When a surface Ni atom (bonded to 6 Al and 4 Ni, and to C of the adsorbate; 0.1 Å below the adsorbate-free surface's top heavy atom; one of 2 alike) beside reacted GaMe3 (split into C2H6Ga (on Ni) and CH3 (on Al and Ni)) on pristine NiAl (110) facet (coverage 1.08 per nm²) is calculated with r²SCAN+rVV10 (remark: other products may be lower), the minimum Ni–Al bond length is 2.42 Å, the length of the longest nickel–aluminum bond is 2.52 Å, the minimum Ni–Ni bond length is 2.70 Å, the largest bonded Ni–Ni distance is 2.96 Å and the d(Ni–C_ads) is 2.24 Å.